Computed values

Calculations on interstitial Ni (Niᵢ) in m-hafnium dioxide (spin-polarized, total moment 1 μB at charge state +3 and 0 μB at charge state +2) with HSE06 (remark: such energies were too low in their lab check) yield a photon energy of vertical emission on electron capture at charge +3, if radiative of 4.24 eV.